Calculated properties

Q: What does optB88-vdW give for Zr on the Cu site (ZrCu) in 2H delafossite copper aluminum oxide (1/8 substitution) (remark: doubtful: it includes the strain energy of another functional's geometry)?
A: The energy of substitution is 0.04 eV.

Q: What does DFT-HSE06 give for Sr substituting for La (20-fold site) in LaCo4B (P6/mmm) (1 in 6) (remark: doubtful: it includes the strain energy of another functional's geometry)?
A: The energy of substitution is -1.70 eV.